DFT results

1. C₆H₁₄F₄HfN₂O₂ (C2/c, #15): r2SCAN+rVV10 mean atoms-in-molecules (AIM) basin volume for N 11.0 Å³, mean atoms-in-molecules (AIM) basin volume for H 5.9 Å³, mean atoms-in-molecules (AIM) basin volume for Hf 9.9 Å³, mean atoms-in-molecules (AIM) basin volume for C 8.1 Å³, mean atoms-in-molecules (AIM) basin volume for O 15.6 Å³, mean atoms-in-molecules (AIM) basin volume for F 17.1 Å³
2. ThCrBa₂Te₇ (Pnma, #62): r2SCAN+rVV10 mean atoms-in-molecules (AIM) basin volume for Ba 28.2 Å³, mean atoms-in-molecules (AIM) basin volume for Cr 12.0 Å³, mean atoms-in-molecules (AIM) basin volume for Th 22.9 Å³, mean atoms-in-molecules (AIM) basin volume for Te 40.1 Å³
3. GaIr₂MgBa₂ (Ibam, #72): DFT-r2SCAN mean atoms-in-molecules (AIM) basin volume for Ba 29.2 Å³, mean atoms-in-molecules (AIM) basin volume for Mg 6.4 Å³, mean atoms-in-molecules (AIM) basin volume for Ir 36.1 Å³, mean atoms-in-molecules (AIM) basin volume for Ga 14.6 Å³
4. AgY₅S₈ (I4̄, #82): DFT-r2SCAN mean atoms-in-molecules (AIM) basin volume for Ag 18.3 Å³, mean atoms-in-molecules (AIM) basin volume for Y 14.2 Å³, mean atoms-in-molecules (AIM) basin volume for S 25.2 Å³
5. Pt₃PdCa₄ (P4/mmm, #123): DFT-r2SCAN mean atoms-in-molecules (AIM) basin volume for Ca 12.7 Å³, mean atoms-in-molecules (AIM) basin volume for Pd 26.9 Å³, mean atoms-in-molecules (AIM) basin volume for Pt 29.9 Å³
6. CuNi₃Y₂ (P6₃/mmc, #194): DFT-r2SCAN mean atoms-in-molecules (AIM) basin volume for Y 14.8 Å³, mean atoms-in-molecules (AIM) basin volume for Ni 16.0 Å³, mean atoms-in-molecules (AIM) basin volume for Cu 15.2 Å³
7. Al₃GaEu (I4mm, #107): DFT-r2SCAN mean atoms-in-molecules (AIM) basin volume for Eu 20.7 Å³, mean atoms-in-molecules (AIM) basin volume for Ga 29.6 Å³, mean atoms-in-molecules (AIM) basin volume for Al 17.2 Å³
8. ZnCu₃Rb₂F₁₂ (R3̄m, #166): DFT-r2SCAN mean atoms-in-molecules (AIM) basin volume for Rb 29.5 Å³, mean atoms-in-molecules (AIM) basin volume for Cu 7.3 Å³, mean atoms-in-molecules (AIM) basin volume for Zn 8.3 Å³, mean atoms-in-molecules (AIM) basin volume for F 14.2 Å³
9. NbLiCs₂Se₄ (Fddd, #70): r2SCAN+rVV10 mean atoms-in-molecules (AIM) basin volume for Cs 40.0 Å³, mean atoms-in-molecules (AIM) basin volume for Li 3.7 Å³, mean atoms-in-molecules (AIM) basin volume for Nb 15.7 Å³, mean atoms-in-molecules (AIM) basin volume for Se 44.2 Å³
10. Ga₄Cu₂NiSr (R3̄m, #166): DFT-r2SCAN mean atoms-in-molecules (AIM) basin volume for Sr 20.5 Å³, mean atoms-in-molecules (AIM) basin volume for Ni 12.7 Å³, mean atoms-in-molecules (AIM) basin volume for Cu 15.2 Å³, mean atoms-in-molecules (AIM) basin volume for Ga 18.4 Å³
11. MgKAs (P4/nmm, #129): r2SCAN+rVV10 mean atoms-in-molecules (AIM) basin volume for K 23.2 Å³, mean atoms-in-molecules (AIM) basin volume for Mg 6.9 Å³, mean atoms-in-molecules (AIM) basin volume for As 48.9 Å³
12. AlAuAg (P6̄m2, #187): DFT-r2SCAN mean atoms-in-molecules (AIM) basin volume for Ag 17.2 Å³, mean atoms-in-molecules (AIM) basin volume for Au 23.2 Å³, mean atoms-in-molecules (AIM) basin volume for Al 10.1 Å³
13. BiBa₂CsO₅ (Immm, #71): DFT-r2SCAN mean atoms-in-molecules (AIM) basin volume for Cs 33.7 Å³, mean atoms-in-molecules (AIM) basin volume for Ba 24.7 Å³, mean atoms-in-molecules (AIM) basin volume for Bi 12.8 Å³, mean atoms-in-molecules (AIM) basin volume for O 15.9 Å³
14. Mg3RhCu2 (P4/mmm): DFT-r2SCAN mean atoms-in-molecules (AIM) basin volume for Mg 5.6 Å³, mean atoms-in-molecules (AIM) basin volume for Rh 26.1 Å³, mean atoms-in-molecules (AIM) basin volume for Cu 23.7 Å³
15. PtPd₄MgSb (P4/mmm, #123): DFT-r2SCAN mean atoms-in-molecules (AIM) basin volume for Mg 5.3 Å³, mean atoms-in-molecules (AIM) basin volume for Pd 18.4 Å³, mean atoms-in-molecules (AIM) basin volume for Pt 21.0 Å³, mean atoms-in-molecules (AIM) basin volume for Sb 18.3 Å³
16. YB₂C₂ (P4/mbm, #127): DFT-r2SCAN mean atoms-in-molecules (AIM) basin volume for Y 13.5 Å³, mean atoms-in-molecules (AIM) basin volume for B 3.6 Å³, mean atoms-in-molecules (AIM) basin volume for C 15.1 Å³
17. BaPdPt2Ga4 (R-3m): DFT-r2SCAN mean atoms-in-molecules (AIM) basin volume for Ba 28.6 Å³, mean atoms-in-molecules (AIM) basin volume for Pd 15.9 Å³, mean atoms-in-molecules (AIM) basin volume for Pt 24.0 Å³, mean atoms-in-molecules (AIM) basin volume for Ga 16.1 Å³
18. Ba2Ga7Al (P-4m2): DFT-r2SCAN mean atoms-in-molecules (AIM) basin volume for Ba 26.0 Å³, mean atoms-in-molecules (AIM) basin volume for Ga 22.2 Å³, mean atoms-in-molecules (AIM) basin volume for Al 16.1 Å³
19. Cr₂Ti₃NbP₆O₂₄ (P1, #1): r2SCAN+U mean atoms-in-molecules (AIM) basin volume for Cr 12.2 Å³, mean atoms-in-molecules (AIM) basin volume for Ti 8.1 Å³, mean atoms-in-molecules (AIM) basin volume for Nb 9.1 Å³, mean atoms-in-molecules (AIM) basin volume for P 2.8 Å³, mean atoms-in-molecules (AIM) basin volume for O 15.6 Å³
20. CrNaGe₂Cl₈ (P1̄, #2): r2SCAN+U+rVV10 mean atoms-in-molecules (AIM) basin volume for Na 9.5 Å³, mean atoms-in-molecules (AIM) basin volume for Cr 9.2 Å³, mean atoms-in-molecules (AIM) basin volume for Ge 19.1 Å³, mean atoms-in-molecules (AIM) basin volume for Cl 29.4 Å³
21. Ti₂Np₂O₅S₂ (I4/mmm, #139): DFT-r2SCAN mean atoms-in-molecules (AIM) basin volume for Np 17.5 Å³, mean atoms-in-molecules (AIM) basin volume for Ti 7.6 Å³, mean atoms-in-molecules (AIM) basin volume for O 14.5 Å³, mean atoms-in-molecules (AIM) basin volume for S 22.7 Å³
22. Al₁₂ZnMg₁₆ (Cm, #8): DFT-r2SCAN mean atoms-in-molecules (AIM) basin volume for Mg 8.1 Å³, mean atoms-in-molecules (AIM) basin volume for Zn 28.5 Å³, mean atoms-in-molecules (AIM) basin volume for Al 33.9 Å³
23. AlAuMn (P4/mmm, #123): DFT-r2SCAN mean atoms-in-molecules (AIM) basin volume for Mn 13.9 Å³, mean atoms-in-molecules (AIM) basin volume for Au 22.7 Å³, mean atoms-in-molecules (AIM) basin volume for Al 9.6 Å³
24. RhNi₃La₂As₄ (P4̄m2, #115): DFT-r2SCAN mean atoms-in-molecules (AIM) basin volume for La 20.3 Å³, mean atoms-in-molecules (AIM) basin volume for Ni 13.2 Å³, mean atoms-in-molecules (AIM) basin volume for Rh 18.3 Å³, mean atoms-in-molecules (AIM) basin volume for As 19.0 Å³
25. Y3Rh3Si2 (Pnma): DFT-r2SCAN mean atoms-in-molecules (AIM) basin volume for Y 15.6 Å³, mean atoms-in-molecules (AIM) basin volume for Rh 24.6 Å³, mean atoms-in-molecules (AIM) basin volume for Si 16.5 Å³
26. AgRbSeO₄ (P6₃, #173): DFT-r2SCAN mean atoms-in-molecules (AIM) basin volume for Rb 27.0 Å³, mean atoms-in-molecules (AIM) basin volume for Ag 22.9 Å³, mean atoms-in-molecules (AIM) basin volume for Se 8.6 Å³, mean atoms-in-molecules (AIM) basin volume for O 17.0 Å³
27. In₃Ag (Pm3̄m, #221): DFT-r2SCAN mean atoms-in-molecules (AIM) basin volume for Ag 22.8 Å³, mean atoms-in-molecules (AIM) basin volume for In 26.1 Å³
28. C15H10CsNO5 (P21): r2SCAN+rVV10 mean atoms-in-molecules (AIM) basin volume for Cs 36.4 Å³, mean atoms-in-molecules (AIM) basin volume for C 9.0 Å³, mean atoms-in-molecules (AIM) basin volume for O 17.3 Å³, mean atoms-in-molecules (AIM) basin volume for N 10.9 Å³, mean atoms-in-molecules (AIM) basin volume for H 6.1 Å³
29. BaBAsO5 (P3121): DFT-r2SCAN mean atoms-in-molecules (AIM) basin volume for Ba 23.7 Å³, mean atoms-in-molecules (AIM) basin volume for B 1.2 Å³, mean atoms-in-molecules (AIM) basin volume for As 7.9 Å³, mean atoms-in-molecules (AIM) basin volume for O 15.5 Å³
30. Hg3(AsO4)2 (P21/c): DFT-r2SCAN mean atoms-in-molecules (AIM) basin volume for Hg 19.8 Å³, mean atoms-in-molecules (AIM) basin volume for As 7.9 Å³, mean atoms-in-molecules (AIM) basin volume for O 14.7 Å³
31. HgKAs (P6₃/mmc, #194): r2SCAN+rVV10 mean atoms-in-molecules (AIM) basin volume for K 21.5 Å³, mean atoms-in-molecules (AIM) basin volume for Hg 31.2 Å³, mean atoms-in-molecules (AIM) basin volume for As 34.2 Å³
32. SnAl₂O₅ (Cmcm, #63): DFT-r2SCAN mean atoms-in-molecules (AIM) basin volume for Al 3.3 Å³, mean atoms-in-molecules (AIM) basin volume for Sn 10.4 Å³, mean atoms-in-molecules (AIM) basin volume for O 14.1 Å³